Calculated properties

compound; system; method; remark; result
gaseous MnCl⁺; sextet, cation of: manganese monochloride; ωB97X-D3(BJ); -; "zero point energy (ZPE) 0.030 eV; ω_harm 488 1/cm"
gaseous TiFCl3; name: trichlorofluorotitanium; ωB97X-D3(BJ); -; "zero point energy (ZPE) 0.187 eV; ω_min (harmonic) 122 1/cm; highest normal-mode frequency (harmonic) 792 1/cm"
gaseous Zr(NH2)(NMe2)2; name: amidobis(dimethylamido)zirconium; ωB97X-D3(BJ); -; zero point energy (ZPE) 5.109 eV
gaseous Cu(acac)(N2); name: (acetylacetonato)(dinitrogen)copper; ωB97X-D3(BJ); -; zero point energy (ZPE) 3.288 eV
gaseous V(NMe2)2; name: bis(dimethylamido)vanadium; ωB97X-D3(BJ); -; zero point energy (ZPE) 4.426 eV
gaseous Hf(NH2)(NMe2)2⁺; singlet, cation of: amidobis(dimethylamido)hafnium; ωB97X-D3(BJ); -; zero point energy (ZPE) 5.177 eV
gaseous SbCl2I⁻; doublet, anion of: dichloroiodoantimony; ωB97X-D3(BJ); -; zero point energy (ZPE) 0.058 eV
gaseous W(C6H6)(CO)3⁺; doublet, cation of: (benzene)tricarbonyltungsten; ωB97X-D3(BJ); -; zero point energy (ZPE) 3.503 eV
gaseous InBrI; name: bromoiodoindium; ωB97X-D3(BJ); -; zero point energy (ZPE) 0.032 eV
gaseous InCl(NMe3)⁻; doublet, anion of: chloro(trimethylamine)indium; ωB97X-D3(BJ); -; zero point energy (ZPE) 3.343 eV
gaseous Ni(NH3); name: amminenickel; ωB97X-D3(BJ); a ground state's spin is unsure; "zero point energy (ZPE) 1.020 eV; ω_min (harmonic) 289 1/cm; highest normal-mode frequency (harmonic) 3595 1/cm"
gaseous SeBr2⁻; doublet, anion of: selenium dibromide; ωB97X-D3(BJ); -; zero point energy (ZPE) 0.025 eV